Calculated properties

Within DFT-r2SCAN, Ag4Zn5Al in P4/mmm is found to have a lattice constant a of 2.795 Å, a lattice constant c of 19.93 Å, a density of 8.377 g/cm³, a mean distance to the nearest neighbour of 2.794 Å and a shortest distance between two atoms of 2.793 Å.
Within DFT-r2SCAN, the (11-20) surface of Sr2TeBr2 in P-3m1 (7.1 Å film) is found to have a calculated smallest direct gap of 2.737 eV.
Within SCAN+rVV10, BaF6V2 in P-31m (remark: not the ground state) is found to have a calculated widest gap near the Fermi level of 1.385 eV and a calculated gap between filled and empty levels of 1.385 eV.
Within DFT-PBEsol, a (110)-oriented surface of Nb5VW4 in P4/mmm (d_slab = 9.0 Å) is found to have a surface energy of 2.82 J/m².
Mn_Ge (site 5 of 7) in C5Ge7 in Cm (1 out of 21) was studied in DFT-HSE06 (remark: doubtful), where its substitution energy equals 0.33 eV.
N2Si3Ti6 in C2/m was studied in PET-MAD-S 1.6 (machine-learned potential), where its elastic Debye temperature equals 549.7 K.
Within DFT-HSE06, Ag2Co3Cu3 in Cm (remark: doubtful: the cells may be in different spin or electronic states, so their differences needn't come from the stated change) is found to have a spin polarisation near the Fermi level of -29.23 % and a largest spin moment on one atom of 2.245 μB.
Within WC, W_Sc (next to 7 Cu, 6 Sc and 1 Zn) in Cu5Sc6Zn in Cmmm (1 out of 18) (remark: doubtful: it includes the strain energy of another functional's geometry) is found to have a substitution energy of 2.11 eV.
Within DFT-HSE06, Ga substituting for Pd in Pd2B in Pnnm (1 in 16) is found to have a substitution energy of 1.53 eV.
Within DFT-r2SCAN, Ni_Fe (next to 4 Fe and 4 Ge) in Fe3Ge in Fm-3m (1 out of 24) is found to have a lattice constant a of 5.754 Å, a mean distance from the doped site to its 8 nearest neighbours of 2.490 Å and a change in volume per atom of 0.085 %.
Within DFT-r2SCAN, Nb_Ti (3-fold site) in C3GaTi4 MAX phase (3.12% Nb doping) is found to have a lattice constant a of 3.084 Å, a lattice constant c of 23.17 Å, a mean distance from the doped site to its 3 nearest neighbours of 2.104 Å and a change in volume per atom of 0.188 %.
Neutral V_Sn in Pt3S4Se4Sn in P3m1 (48-atom supercell, referenced to the pure elements) was studied in OFR2 (remark: doubtful: it includes the strain energy of another functional's geometry), where its formation energy equals 5.15 eV.